DFT results

Compound & Symmetry & Functional & Ratio of absorption cross-section to particle volume for a small sphere suspended in water at wavelengths of 400 to 700 nm [μm²/μm³] & Ratio of absorption cross-section to particle volume for a small sphere suspended in water at wavelengths of 700 to 1350 nm [μm²/μm³] \\
\hline
BaAg2Au9 & R-3m, No. 166 & DFT (r2SCAN) & 26 & 5.2 \\